Within DFT (r2SCAN), the barium niobium oxide BaNb4O10 (P1) is found to have a net magnetic moment of 0.00 μB/atom.